First-principles data

compound  space group  system  measured  method  calculated band gap E_g [eV]
L12 TiRh3 (111)  -  11.0 Å thick film  bulk TiRh3 (Pm-3m): band gap = 0 eV (a metal, no gap)  HSEsol  0.00
Ta3Nb5N12 (tantalum niobium nitride)  Pm, monoclinic  -  -  PBEsol  0.00